Simulation summary

Within r²SCAN, the Mo5GeB2(001) surface (I4/mcm) is found to have a workfunction of 4.51 eV.